Computed values

Crystal	Symmetry	Case	Theory	Surface energy [J/m²]
LaRu2Ge2(105) slab	I4/mmm	-	DFT (PBEsol)	1.52
Sr2SnO4(100) slab	Cmce	-	DFT (r2SCAN)	1.06
CuBe4AlO6(11-20) slab	P63/mmc	-	r²SCAN+U	1.57
Fe2AlV3O12(010) slab	Cmcm	-	r²SCAN+U	0.65
RbAgTe(01-1) slab	P-1	-	r²SCAN+rVV10	0.29
Cs8PdI6	Pm-3m	(110) surface	r²SCAN+rVV10	0.20
Na2Ag2GaAl3O8(010) slab	P1	-	DFT (r2SCAN)	1.28
α-SnS	Pnma	(100) surface	r²SCAN+rVV10	0.27
KBiTeO6	P312	(2-1-14) surface	DFT (r2SCAN)	0.61
ZrCo2Si2(001) slab	P4/nmm	nonmagnetic calculation	DFT (r2SCAN)	2.51
Na4Ag4GaAl7O16(01-12) slab	P3m1	-	DFT (r2SCAN)	1.22
YAu3(112) slab	Cmcm	-	DFT (r2SCAN)	1.01
Sc2Ru3Sn2(001) slab	I4/mmm	-	DFT (r2SCAN)	0.63
MnPd4	I4/m	(001) surface	DFT (r2SCAN)	1.71
Zn2AlSbTe2(101) slab	Cc	-	r²SCAN+rVV10	0.55
double perovskite Mn2CrSbO6(100) slab	-	-	r²SCAN+U	1.32
La2Sn(001) slab	I4/mmm	-	r²SCAN+rVV10	1.08
LiPt5Cu3(201) slab	Pmmm	-	DFT (r2SCAN)	1.65
Rh5Ge3(0001) slab	P63/mcm	alternate slab termination	DFT (r2SCAN)	1.25
Mg2As2O7	P21/c	(110) surface	DFT (r2SCAN)	0.61
Zr4W3Re5(20-1) slab	Pm	-	DFT (r2SCAN)	3.07
V3O(40-1) slab	C2/m	-	DFT (r2SCAN)	2.52
Ta10Ge6Si(2-1-11) slab	P-31m	-	DFT (r2SCAN)	1.98
NiIr3Si2(112) slab	P-4m2	nonmagnetic calculation	DFT (r2SCAN)	2.19